DFT results

[LDA] NiZnSn2 in P-3m1, (10-10) surface, 7.3 Å film: density of states N(E) averaged over approximately EF ± 0.2 eV = 0.630 states/eV per atom
[GGA-PBE] InGaP2 in Pmn21, -2.25% biaxial strain in the (001) plane: theoretical max. energy gap near EF = 0.875 eV, theoretical highest occupied to lowest unoccupied eigenvalue gap = 0.875 eV [measured: InGaP2 (phase not stated): band gap = 1.83 eV (p-type layer in tandem cell)]